First-principles data

transition-state theory on RPBE//r2SCAN+rVV10 gives the reaction O-W(NtBu)2(NMe2)* + H2S → O-W(NtBu)2(SH)* + HNMe2 (co-reactant's ligand exchange; following O-H* + W(NtBu)2(NMe2)2 → O-W(NtBu)2(NMe2)* + HNMe2; the grafted W is bonded to one O of the surface) on hydroxylated α-cristobalite SiO2(101) (single silanols, 4.9 OH/nm²) (1.63 nm² cell) (remark: r2SCAN+rVV10 missed its lab check on barriers; a lower path may exist) a decadic logarithm of the rate of passage over the barrier (s⁻¹ per empty site) starting from gas at 1 Torr and 100 °C of -14.4, a decadic logarithm of the rate of passage over the barrier (s⁻¹ per empty site) starting from gas at 1 Torr and 200 °C of -10.8, a decadic logarithm of the rate of passage over the barrier (s⁻¹ per empty site) starting from gas at 1 Torr and 300 °C of -8.4 and a decadic logarithm of the rate of passage over the barrier (s⁻¹ per empty site) starting from gas at 1 Torr and 400 °C of -6.8. transition-state theory on HSE06-D3(BJ)//r2SCAN+rVV10 gives the reaction NH3(g) → NH2* + H* (dissociative adsorption; NH2 goes to the In rest atom and H to the In adatom) at an adatom and the nearest rest atom (bare In and bare In) on clean InN(0001)-(2×2) with In adatoms (1.30 nm² cell) (remark: r2SCAN+rVV10 missed its lab check on barriers; the path was followed in a higher electronic state) a decadic logarithm of the rate per available site in 1/s, from the gas phase over the barrier, at 1 Torr and 550 °C of 2.0, a decadic logarithm of the rate per available site in 1/s, from the gas phase over the barrier, at 1 Torr and 700 °C of 2.1, a log10(k/s⁻¹) from the adsorbed state at 400 °C of 1.6, a log10(k/s⁻¹) from the adsorbed state at 550 °C of 3.6 and a log10(k/s⁻¹) from the adsorbed state at 700 °C of 4.9.